beta-Ga2O3 (C2/m), Ta on Ga's site, charge +1, spin 1/2, on the Ga site with 6 O at a mean 2.00 Å, about Cs symmetry, nucleus: Ga with 4 O at 1.83 to 1.85 Å, 3.34 Å from the atom with the most spin, mean of 2 alike by DD-PBE0 on HSE06 geometries (remark: sensitive to the k-mesh) => ⁶⁹Ga quadrupole coupling constant 16.6 MHz, spin-up minus spin-down electron count in the atom's Voronoi cell 0.005 electrons
wurtzite GaN (P63mc, hexagonal), pair made of a F-for-N substitution and a Mn-for-Ga substitution, charge -1, spin 5/2, about C1 symmetry, nucleus: Ga with 3 N at 1.96 to 2.03 Å and 1 F at 2.13 Å, 3.17 Å from the atom with the most spin by PBEsol on HSE06 geometries => ⁶⁹Ga quadrupole coupling constant 23.3 MHz, spin-up minus spin-down electron count in the atom's Voronoi cell 0.038 electrons